Simulation summary

the gas-phase dissociation CFBrI⁻ → CFI⁻ + Br was studied in ωB97M-V//ωB97X-D3(BJ) (remark: not checked against measurements), where its dissociation energy (T = 0 K) equals 2.80 eV.
the gas-phase dissociation AlCl2(OiPr)⁺ → AlCl(OiPr)⁺ (rearranged) + Cl was studied in ωB97M-V//ωB97X-D3(BJ) (remark: not checked against measurements), where its dissociation energy (T = 0 K) equals 2.25 eV.